Calculated properties

Tc3Si2Te6 (P-31c), on the lattice of Mn3Si2Te6
functional: DFT (r2SCAN)
⟨d$_{NN}$⟩: 2.599 Å

tetragonal Ti$_{2}$RuNi$_{2}$Si$_{5}$ (P4/mmm)
functional: DFT (r2SCAN)
length of lattice vector a: 2.843 Å
unit cell dimension c: 15.71 Å
density ρ: 5.947 g/cm^3
⟨d$_{NN}$⟩: 2.517 Å

Sr3WO6 (C2/m), +1% biaxial strain in the (010) plane
functional: MVS
conduction-band effective mass: 1.00 mₑ

monoclinic Sr$_{5}$BiPO$_{2}$ (Cm)
functional: DFT-PBEsol
conduction-band effective mass: 0.18 mₑ

tetragonal K$_{2}$GeBr$_{6}$ (I4/m)
functional: DFT (r2SCAN)
median photon energy of the optical transitions: 7.732 eV

Bi2AsSe2 (C2/m)
functional: LC-ωPBE
calculated energy band gap: 4.11 eV

CoPt2Pd2 (I4/mmm), at 15 GPa
functional: DFT (r2SCAN)
electronic DOS in a window of about ±0.2 eV centered on the Fermi energy: 0.869 states/eV per atom
spin polarisation in the vicinity of the Fermi level: -53.27 %
largest local spin magnetic moment μ$_{spin}$: 2.228 Bohr magnetons

SrCaIrRh3 (R3m), +2% biaxial strain in the (11-20) plane
functional: vdW-DF
electronic DOS in a window of about ±0.2 eV centered on the Fermi energy: 1.080 states/eV per atom

rhombohedral Pd$_{3}$Ni$_{3}$Ag$_{2}$AuGa$_{6}$ (R3)
functional: DFT (r2SCAN)
heat of formation: -0.28 eV atom⁻¹

Sc2Hf2CoIrCu2 (P-4m2), +1.5% biaxial strain in the (100) plane
functional: DFT-PBEsol
volume per atom: 16.3 A^3/atom

Li2ZnGeS2Se2 (Fmm2)
functional: DFT (LDA)
heat of formation: -0.85 eV atom⁻¹

tetragonal ordered PbSnS$_{0.5}$Te$_{1.5}$ (P4mm)
functional: LAK
remark: doubtful
imaginary part of the refractive index at 589 nm: 2.283